DFT results

1. cubic Na1 O8 Pd6 Sc1 (space group Pm-3): PBE bulk elastic modulus 162 GPa
2. tetragonal Cd7 Ge1 (space group P4/mmm): PET-OMat-S (machine-learned potential) elastic tensor component C44 0.74 GPa, isotropic Poisson ratio (VRH) 0.463